r2SCAN+rVV10 run on Pd7PtIn2Al2 (space group Pm), (210) surface finished: surface formation energy = 1.65 J m⁻²
r2SCAN run on rhombohedral Zr3Sb2N2 (space group No. 166) finished: incompressibility = 54 GPa
r2SCAN+U run on monoclinic KSr7Cu4(AsO4)7(SO4) (space group No. 6) finished: net magnetic moment μ = 0.00 Bohr magnetons per atom
r2SCAN run on rhombohedral Ni3Ga4(01-18) surface (space group No. 166), treated as non-magnetic finished: work function φ = 4.80 eV